DFT results

Cd3PbSSeTe2 (Fmmm, No. 69); DFT (LDA) (remark: doubtful: it includes the strain energy of another functional's geometry); enthalpy of mixing ΔH$_{mix}$ from the Pmmm end members Pb$_{4}$SSeTe$_{2}$ and Cd$_{4}$SSeTe$_{2}$: -15.01 meV/atom
Pb$_{3}$Cd$_{5}$S$_{2}$Se$_{2}$Te$_{4}$ (Fmmm); MS2 (remark: doubtful: it includes the strain energy of another functional's geometry); enthalpy of mixing ΔH$_{mix}$ from the Pmmm end members Pb$_{4}$SSeTe$_{2}$ and Cd$_{4}$SSeTe$_{2}$: 34.93 meV/atom